Simulation summary

NiPt (Pm-3m), at 1.5 GPa / GGA-PBEsol / cell volume per atom 12.7 Å³ per atom
CdPbSTe (R3m, No. 160) / PET-OMat-S (machine-learned potential) (remark: without LO-TO splitting) / maximum zone-center phonon frequency (no LO-TO splitting) 167 cm^-1